{"compound": "IrRh2Al3", "space_group": "P4/mmm", "system": "neutral Ir vacancy, 24-atom cell", "method": "DFT (PBEsol)", "mean density of states in a window of roughly ±0.4 eV centred on E_F [states/eV per atom]": 0.303}
{"compound": "Hf₄Ti₃N₇", "space_group": "R3m, no. 160", "system": "substitutional O on the N site (site 7 of 7), 14.3% O doping", "method": "HSE06 hybrid DFT", "mean density of states in a window of roughly ±0.4 eV centred on E_F [states/eV per atom]": 0.315}
{"compound": "ScTaAl₄", "space_group": "F4̄3m, no. 216", "system": "substitutional La on the Sc site, 1 in every 4 substituted", "method": "r²SCAN+rVV10+SOC", "mean density of states in a window of roughly ±0.4 eV centred on E_F [states/eV per atom]": 0.307}
{"compound": "Ca₂AgZn₅", "space_group": "P2₁/m, no. 11", "method": "DFT-LDA", "mean density of states in a window of roughly ±0.4 eV centred on E_F [states/eV per atom]": 0.480}
{"compound": "TiCoCu₂", "space_group": "Fmmm, no. 69", "method": "HSE06 hybrid DFT", "mean density of states in a window of roughly ±0.4 eV centred on E_F [states/eV per atom]": 0.283}
{"compound": "AlB2-type MoB₂", "system": "substitutional C on the B site, 1 in every 16 substituted", "method": "r2SCAN meta-GGA", "mean density of states in a window of roughly ±0.4 eV centred on E_F [states/eV per atom]": 0.443}
{"compound": "Ta₃B₄", "space_group": "Immm, no. 71", "system": "substitutional O on the B site (9-fold site), 1 in every 20 substituted", "method": "DFT (PBEsol)", "mean density of states in a window of roughly ±0.4 eV centred on E_F [states/eV per atom]": 0.268}
{"compound": "In₄Se₃S₂", "space_group": "C2/m, no. 12", "system": "substitutional Ge on the In site (next to 3 S and 3 Se), 1 in every 12 substituted", "method": "DFT-LDA", "mean density of states in a window of roughly ±0.4 eV centred on E_F [states/eV per atom]": 0.237}
{"compound": "CaRu₂As₂", "space_group": "I4/mmm, no. 139", "system": "substitutional Sb on the As site, 1 in every 10 substituted", "method": "LAK", "mean density of states in a window of roughly ±0.4 eV centred on E_F [states/eV per atom]": 0.314}
{"compound": "SrMg₈Zn₄", "space_group": "C2/m, no. 12", "system": "neutral Zn antisite on the Mg site (12-fold site), 26-atom supercell", "method": "HISS", "remark": "doubtful", "mean density of states in a window of roughly ±0.4 eV centred on E_F [states/eV per atom]": 0.312}
{"compound": "NbNiTe₅", "space_group": "P2₁/m, no. 11", "method": "DFT (PBEsol)", "mean density of states in a window of roughly ±0.4 eV centred on E_F [states/eV per atom]": 0.346}
{"compound": "NbVMn₂", "space_group": "P4/mmm, no. 123", "method": "DFT-LDA", "mean density of states in a window of roughly ±0.4 eV centred on E_F [states/eV per atom]": 0.605}